[r2SCAN] Ta6S (No. 2): highest phonon frequency ω_max = 396 cm⁻¹, average phonon frequency = 161 cm⁻¹, equivalent Debye temperature for the first phonon frequency moment = 308 K, largest phonon band gap = 77 cm⁻¹, zero-point energy (ZPE) = 29.9 meV atom⁻¹, specific heat c_v at 298 K = 0.147 J g⁻¹ K⁻¹
[r2SCAN+rVV10] AuSb2H4F16 (No. 2): highest phonon frequency ω_max = 3336 cm⁻¹, highest longitudinal-optic mode frequency at the Brillouin zone centre = 3336 cm⁻¹, average phonon frequency = 498 cm⁻¹, equivalent Debye temperature for the first phonon frequency moment = 956 K, largest phonon band gap = 1287 cm⁻¹, zero-point energy (ZPE) = 92.7 meV atom⁻¹
[r2SCAN+rVV10] SnPO3F (P21/c): highest phonon frequency ω_max = 1211 cm⁻¹, highest longitudinal-optic mode frequency at the Brillouin zone centre = 1211 cm⁻¹, average phonon frequency = 436 cm⁻¹, equivalent Debye temperature for the first phonon frequency moment = 836 K, largest phonon band gap = 239 cm⁻¹, zero-point energy (ZPE) = 81.0 meV atom⁻¹
[r2SCAN] BaLa2CrN4 (No. 63) (remark: has imaginary modes; may be too low, without LO-TO splitting): highest phonon frequency ω_max = 684 cm⁻¹
[r2SCAN+rVV10] In3SeF7 (No. 156): highest phonon frequency ω_max = 519 cm⁻¹, highest longitudinal-optic mode frequency at the Brillouin zone centre = 519 cm⁻¹, average phonon frequency = 236 cm⁻¹, equivalent Debye temperature for the first phonon frequency moment = 454 K, largest phonon band gap = 36 cm⁻¹, zero-point energy (ZPE) = 44.0 meV atom⁻¹
[r2SCAN+rVV10] 3R-NbS2 (remark: may be too low, without LO-TO splitting): highest phonon frequency ω_max = 404 cm⁻¹
[r2SCAN] InAl7N8 (No. 8): highest phonon frequency ω_max = 882 cm⁻¹, highest longitudinal-optic mode frequency at the Brillouin zone centre = 882 cm⁻¹, average phonon frequency = 501 cm⁻¹, equivalent Debye temperature for the first phonon frequency moment = 962 K, largest phonon band gap = 29 cm⁻¹, zero-point energy (ZPE) = 93.2 meV atom⁻¹
[r2SCAN] Sr2AgRuO6 (R3) (remark: may be too low, without LO-TO splitting): highest phonon frequency ω_max = 630 cm⁻¹
[r2SCAN] InGeNbO6 (No. 102): highest phonon frequency ω_max = 828 cm⁻¹, average phonon frequency = 386 cm⁻¹, equivalent Debye temperature for the first phonon frequency moment = 740 K, largest phonon band gap = 17 cm⁻¹, zero-point energy (ZPE) = 71.7 meV atom⁻¹, specific heat c_v at 298 K = 0.441 J g⁻¹ K⁻¹
[r2SCAN] Ca2InN (No. 63): highest phonon frequency ω_max = 497 cm⁻¹, average phonon frequency = 211 cm⁻¹, equivalent Debye temperature for the first phonon frequency moment = 405 K, largest phonon band gap = 0 cm⁻¹, zero-point energy (ZPE) = 39.3 meV atom⁻¹, specific heat c_v at 298 K = 0.429 J g⁻¹ K⁻¹
[r2SCAN] Ca2N2F (No. 15): highest phonon frequency ω_max = 1248 cm⁻¹, average phonon frequency = 333 cm⁻¹, equivalent Debye temperature for the first phonon frequency moment = 638 K, largest phonon band gap = 606 cm⁻¹, zero-point energy (ZPE) = 61.9 meV atom⁻¹, specific heat c_v at 298 K = 0.788 J g⁻¹ K⁻¹
[r2SCAN+rVV10] Mg2In2Te5 (No. 164): highest phonon frequency ω_max = 255 cm⁻¹, average phonon frequency = 119 cm⁻¹, equivalent Debye temperature for the first phonon frequency moment = 228 K, largest phonon band gap = 18 cm⁻¹, zero-point energy (ZPE) = 22.1 meV atom⁻¹, specific heat c_v at 298 K = 0.237 J g⁻¹ K⁻¹
[r2SCAN+rVV10] Ge2SeS3 (No. 8): highest phonon frequency ω_max = 441 cm⁻¹, highest longitudinal-optic mode frequency at the Brillouin zone centre = 441 cm⁻¹, average phonon frequency = 214 cm⁻¹, equivalent Debye temperature for the first phonon frequency moment = 411 K, largest phonon band gap = 21 cm⁻¹, zero-point energy (ZPE) = 39.9 meV atom⁻¹
[r2SCAN] MgInGaS4 (I-4): highest phonon frequency ω_max = 393 cm⁻¹, highest longitudinal-optic mode frequency at the Brillouin zone centre = 393 cm⁻¹, average phonon frequency = 223 cm⁻¹, equivalent Debye temperature for the first phonon frequency moment = 428 K, largest phonon band gap = 39 cm⁻¹, zero-point energy (ZPE) = 41.5 meV atom⁻¹
[r2SCAN+rVV10] C8H24Cl4N2Pb (No. 36): highest phonon frequency ω_max = 3420 cm⁻¹, average phonon frequency = 1250 cm⁻¹, equivalent Debye temperature for the first phonon frequency moment = 2397 K, largest phonon band gap = 1342 cm⁻¹, zero-point energy (ZPE) = 232.4 meV atom⁻¹, specific heat c_v at 298 K = 0.738 J g⁻¹ K⁻¹
[r2SCAN+rVV10] Ag2HgGeTe2S2 (Fmm2) (remark: has imaginary modes; may be too low, without LO-TO splitting): highest phonon frequency ω_max = 351 cm⁻¹